Computed values

orthorhombic Ti6MoCo5 intermetallic (Cmmm, no. 65) by DFT (r2SCAN) → formation enthalpy -0.3 eV atom⁻¹
orthorhombic strontium cobalt nitride (SrCo2N2) (Ibam, no. 72) by DFT (r2SCAN) → formation enthalpy -0.4 eV atom⁻¹
hexagonal Ag6AuBi intermetallic (P-6m2, no. 187) by DFT (r2SCAN) → formation enthalpy 0.0 eV atom⁻¹
monoclinic Y2VCoSi2C (Cm, no. 8) by DFT (r2SCAN) → formation enthalpy -0.7 eV atom⁻¹
NiPdCu (I4mm) by DFT (r2SCAN) → formation enthalpy 0.0 eV atom⁻¹
Zr2Al5Si (Pbam) by DFT (r2SCAN) → formation enthalpy -0.4 eV atom⁻¹
rhombohedral lithium thallium lanthanum bromide (Li2TlLaBr6) (R3, no. 146) by r2SCAN+rVV10 → formation enthalpy -1.7 eV atom⁻¹
monoclinic lithium samarium bismuth sulfide (Li3SmBi2S6) (C2/m, no. 12) by DFT (r2SCAN) → formation enthalpy -1.3 eV atom⁻¹
tetragonal scandium zirconium silicide (Sc2ZrSi2) (P4/mbm, no. 127) by DFT (r2SCAN) → formation enthalpy -0.8 eV atom⁻¹
HfNb4Ir5 (P4/mmm) by DFT (r2SCAN) → formation enthalpy -0.6 eV atom⁻¹
Li2PbCl4 (I-42d) by DFT (r2SCAN) → formation enthalpy -1.7 eV atom⁻¹
monoclinic AuSbSe (Pm, no. 6) by DFT (r2SCAN) → formation enthalpy -0.1 eV atom⁻¹